Calculated properties

We ran GGA-PBEsol on the neutral hydrogen interstitial (H_i) in tantalum pentoxide (space group Cmmm, No. 65) (28-atom cell, Ta-rich) and found that its formation energy is 0.24 eV.
We ran MS2 on a neutral Al vacancy (site 3 of 3) in GaAlAs2 (space group P1) (24-atom cell, from the pure elements) (remark: doubtful: it includes the strain energy of another functional's geometry) and found that its formation energy is 4.40 eV.